silver at the asymmetric Σ9 (111)/(-1-15)[1-10] tilt boundary in face-centered cubic copper (1.00 nm² per solute atom) was studied in DFT (PBEsol) (remark: only its sign in r2SCAN was checked against measurements), where its solute-induced change in the work of separation per solute atom in the Rice-Wang model, solute staying where cleavage leaves it (negative = embrittling) equals -0.12 eV.
Within DFT (PBEsol), C at the Σ11 (113)[1-10] symmetric tilt grain boundary in bcc Mo (one solute atom per 0.99 nm²) (remark: only its sign in r2SCAN was checked against measurements) is found to have a solute-induced change in the work of separation per solute atom in the Rice-Wang model, solute staying where cleavage leaves it (negative = embrittling) of 0.93 eV.
Within r2SCAN meta-GGA, Ta substituting for Al at the (101)[010] symmetric tilt grain boundary in θ-CuAl2 (one solute atom per 0.92 nm²) (remark: not checked against measurements; a lower structure of the clean boundary exists) is found to have a change in Griffith work of interfacial separation per solute atom (Rice-Wang, negative if embrittling), solute at the energetically preferred site on either fracture surface of 0.31 eV, a change in the Griffith work of interfacial separation due to the solute (most stable site on either fracture surface) of 0.05 J/m² and a solute segregation energy to the free surface of CuAl2, substitutional bulk reference, most favourable site on either fracture surface (negative favours segregation) of 0.17 eV.
Cl at the (10-13)[1-210] symmetric tilt grain boundary of hcp Ru (0.67 nm² per solute atom) was studied in DFT (PBEsol) (remark: only its sign in r2SCAN was checked against measurements), where its solute-induced change in the work of separation per solute atom in the Rice-Wang model, solute staying where cleavage leaves it (negative = embrittling) equals -4.11 eV.
Within r2SCAN meta-GGA, Si substitution for Sc at the coincidence-lattice interface between Al3Sc(111) and O-terminated α-quartz SiO2(0001) (solute coverage 1 atom per 0.87 nm², 3:4 coincidence cell, 30° rotation, SiO2 strained 1.7% and 1.7%) (remark: this method missed its lab check; an idealized interface, with no sites tried inside the SiO2; the partner has distorted; a lower structure may exist; the conductor would break within itself first; the fracture surfaces are metastable; the bare oxygen-rich face may have a lower form) is found to have a Rice-Wang strengthening energy per solute atom (positive = strengthening, negative = embrittling), solute remaining on the Al3Sc surface of -0.21 eV and a W_sep(segregated) − W_sep(clean) per unit area, solute on the Al3Sc fracture surface of -0.04 J/m².
Within RPBE, O-doped Σ7 (321)[-111] symmetric tilt grain boundary in fcc Ir (0.83 nm² per solute atom) (remark: only its sign in r2SCAN was checked against measurements) is found to have a solute-induced change in the work of separation per solute atom in the Rice-Wang model, solute staying where cleavage leaves it (negative = embrittling) of -2.46 eV.
interstitial O at the Σ3 (112)[1-10] symmetric tilt grain boundary in fluorite CoSi2 (1.04 nm² per solute atom) was studied in r2SCAN meta-GGA (remark: not checked against measurements; the fracture surfaces are metastable), where its solute-induced change in the work of separation per solute atom in the Rice-Wang model, solute staying where cleavage leaves it (negative = embrittling) equals -1.02 eV, its solute-induced change in work of separation, without solute migration to a more stable surface site equals -0.16 J/m² and its free-surface segregation energy from an interstitial site in bulk CoSi2 (negative if bound), solute left where the cleavage finds it equals -2.30 eV.
B substituting for Si at the metastable form of the coincidence interface of C54 TiSi2(001) with N-terminated wurtzite AlN(000-1) (one solute atom per 0.79 nm², matched at 4:9 surface cells, rotated by 0.1°, AlN strained by 2.5% and 1.9%, with a the shortest axis and c the longest) was studied in r2SCAN meta-GGA (remark: this method missed its lab check; an idealized interface, with no sites tried inside the AlN; the clean interface may be only metastable; the conductor would break within itself first), where its Rice-Wang strengthening energy per solute atom (positive = strengthening, negative = embrittling), solute remaining on the TiSi2 surface equals -0.27 eV and its W_sep(segregated) − W_sep(clean) per unit area, solute on the TiSi2 fracture surface equals -0.06 J/m².
Ti-site S at the (113) twin boundary in the C54 phase of TiSi2 (areal solute density 1/0.72 nm⁻², indices referred to a cell with a < b < c) was studied in RPBE (remark: not checked against measurements; the fracture surfaces are metastable), where its change in Griffith work of interfacial separation per solute atom (Rice-Wang, negative if embrittling), solute at the energetically preferred site on either fracture surface equals -2.61 eV.
Mo at the coincidence interface of Rh(111) with Ti-terminated TiN(111) (one solute atom per 1.00 nm², matched at 16:13 surface cells, rotated by 13.9°, TiN strained by -0.4% and -0.4%) was studied in RPBE (remark: the same calculation in r2SCAN missed its lab check; an idealized interface, with no sites tried inside the TiN; the conductor would break within itself first), where its Rice-Wang strengthening energy per solute atom (positive = strengthening, negative = embrittling), solute remaining on the TiN surface equals 2.63 eV.
P substituting for Ni at the (101) twin boundary in MnP-type NiSi (one solute atom per 1.01 nm²) was studied in r2SCAN meta-GGA (remark: not checked against measurements; the fracture surfaces are metastable), where its solute-induced change in the work of separation per solute atom in the Rice-Wang model, solute staying where cleavage leaves it (negative = embrittling) equals -1.49 eV, its solute-induced change in work of separation, without solute migration to a more stable surface site equals -0.24 J/m² and its ΔE_seg,surf vs substitutional site in bulk NiSi, as-cleaved solute position, negative if bound equals -3.46 eV.
Ru substituting for Al at the Σ3 (111)[1-10] symmetric tilt grain boundary in CsCl-type NiAl (one solute atom per 0.57 nm²) was studied in RPBE (remark: not checked against measurements), where its change in Griffith work of interfacial separation per solute atom (Rice-Wang, negative if embrittling), solute at the energetically preferred site on either fracture surface equals -0.26 eV.